| compound | symmetry | functional | other spins edge below the valence band top [eV] | other spins edge above the conduction band bottom [eV] |
|---|---|---|---|---|
| C20H28CoNa2O26 | P-1, #2 | r²SCAN+U+rVV10 | 0.58 | 0.00 |
| V9O17 | P-1, #2 | r²SCAN+U | 1.75 | 1.04 |